compound, system, functional, remark, change in the top electron barrier on going from the stoichiometric to the off-stoichiometric interface [eV]
shorted metal-ferroelectric-metal structure of Pca2_1 Hf0.5Zr0.5O2(001) with Ti-terminated TiN(111) as top and bottom electrodes, "8 cation planes thick, ordered alloy, rock-salt TiN strained to fit the film, abrupt single-domain model, polarization counted from cubic fluorite, with W in place of all the outermost cations and 1 O added for each outermost cation at its top interface, polarized away from the top interface", PBEsol on r2SCAN+rVV10 geometries, not checked against measurements; the film became distorted at an interface; the reference film became distorted at an interface, 1.16